{"formula": "Ga5PtPdBa", "sg": "#44", "xc": "r2SCAN", "D(EF) with spin-orbit interaction [per eV per atom]": 0.28}
{"formula": "Ga2Au2AgSc", "sg": "#164", "xc": "r2SCAN", "K0 [GPa]": 105}